First-principles data

Q: What does transition-state theory on HSE06-D3(BJ)//r²SCAN+rVV10 give for the reaction O-H* + Y(MeCp)3 → O-Y(MeCp)2* + MeCpH (Y(MeCp)3 = tris(methylcyclopentadienyl)yttrium) at a full inhibitor layer of aniline (bound by aniline + OH* → C6H6N* + H2O; 4.2 per nm²) on amorphous HfO2 with 6.7×10¹⁴ OH/cm² (1.19 nm² periodic slab, gas held at 10 Pa) (remark: not checked against measurements; a surface atom is drawn up, over an unknown barrier; from a constrained structure, not a true saddle; one patch of a glass that a learned potential made; the final products' energy is unknown; with estimated vibrations)?
A: The log10(r_net / s⁻¹) per site at 150 °C, competing reactions neglected is -35.5, the log10(r_net / s⁻¹) per site at 250 °C, competing reactions neglected is -29.4 and the log10(r_net / s⁻¹) per site at 350 °C, competing reactions neglected is -25.2.

Q: What does transition-state theory on r²SCAN+rVV10 give for the reaction [C4H9S]* + Ta(NtBu)(NMe2)3 → NMe2* + [C4H9S]Ta(NtBu)(NMe2)2 (Ta(NtBu)(NMe2)3 = (tert-butylimido)tris(dimethylamido)tantalum) at a full inhibitor layer of butanethiol (bound by BuSH → C4H9S* + ½ H2; 5.7 per nm²), less one molecule per cell, on bare Ru(0001) (1.57 nm² cell, gas at 10 Pa) (remark: not checked against measurements; from a constrained structure, not a true saddle; the final products' energy is unknown; with estimated vibrations)?
A: The log10(r_net / s⁻¹) per site at 150 °C, competing reactions neglected is -55.2, the log10(r_net / s⁻¹) per site at 250 °C, competing reactions neglected is -45.9 and the log10(r_net / s⁻¹) per site at 350 °C, competing reactions neglected is -39.6.

Task: estimate the transition-state theory on r²SCAN+rVV10 result for the reaction [C2H5S]* + Ru(EtCp)2 → EtCp* + [C2H5S]Ru(EtCp) (Ru(EtCp)2 = bis(ethylcyclopentadienyl)ruthenium) at a full inhibitor layer of diethyl sulfide (bound by Et2S → C2H5S* + C2H5*; 2.2 per nm²), less one molecule per cell, on bare TiN(100) (1.78 nm² cell, gas at 10 Pa) (remark: not checked against measurements; no saddle was found; the products lie above the transition state; with estimated vibrations).
Answer: log10(r_net / s⁻¹) per site at 150 °C, competing reactions neglected -24.7, log10(r_net / s⁻¹) per site at 250 °C, competing reactions neglected -19.3 and log10(r_net / s⁻¹) per site at 350 °C, competing reactions neglected -15.6

Q: What does transition-state theory on HSE06-D3(BJ)//r²SCAN+rVV10 give for the reaction O-H* + MoO2Cl2 → O-MoO2Cl* + HCl at a full inhibitor layer of octylphosphonic acid (bound by OctPO3H2 + OH* → PC8H18O3* + H2O; 4.1 per nm²), less one molecule per cell, on amorphous SiO2 with 4.1×10¹⁴ OH/cm² (1.45 nm² periodic slab, gas held at 10 Pa) (remark: not checked against measurements; from a constrained structure, not a true saddle; one patch of a glass that a learned potential made; the reference layer relaxed to a lower form; the separated products may be too high; the slab has a lower form; the top may be a constrained point on the way into the layer; with estimated vibrations)?
A: The log10(r_net / s⁻¹) per site at 250 °C, competing reactions neglected is 1.2, the log10(r_net / s⁻¹) per site at 400 °C, competing reactions neglected is 0.7 and the log10(r_net / s⁻¹) per site at 550 °C, competing reactions neglected is 0.5.

Q: What does transition-state theory on rev-vdW-DF2//r²SCAN+rVV10 give for the reaction Ru(EtCp)2 → Ru(EtCp)* + EtCp* (Ru(EtCp)2 = bis(ethylcyclopentadienyl)ruthenium) at a full inhibitor layer of butanethiol (bound by BuSH → C4H9S* + ½ H2; 6.1 per nm²), less one molecule per cell, on bare W(110) (1.48 nm² cell, gas at 10 Pa) (remark: not checked against measurements; a structure isn't fully relaxed; from a constrained structure, not a true saddle; the final products' energy is unknown; the reference layer relaxed to a lower form; with estimated vibrations)?
A: The log10(r_net / s⁻¹) per site at 150 °C, competing reactions neglected is -54.1, the log10(r_net / s⁻¹) per site at 250 °C, competing reactions neglected is -44.1 and the log10(r_net / s⁻¹) per site at 350 °C, competing reactions neglected is -37.3.

Task: estimate the transition-state theory on rev-vdW-DF2//r²SCAN+rVV10 result for the reaction Ru(EtCp)2 → C14H17Ru* + H* (by C-H scission; Ru(EtCp)2 = bis(ethylcyclopentadienyl)ruthenium) at a full inhibitor layer of butyl(dimethylamino)dimethylsilane (bound by SiMe2(nBu)(NMe2) → SiC8H20N* + ½ H2; 1.3 per nm²), less one molecule per cell, on Cu (111), bare (1.48 nm² periodic slab, gas held at 10 Pa) (remark: not checked against measurements; an unconfirmed saddle; assumes that the H is carried off; the inhibitors move aside, over an unknown barrier; with estimated vibrations).
Answer: log10(r_net / s⁻¹) per site at 150 °C, competing reactions neglected -8.0, log10(r_net / s⁻¹) per site at 250 °C, competing reactions neglected -6.6 and log10(r_net / s⁻¹) per site at 350 °C, competing reactions neglected -5.6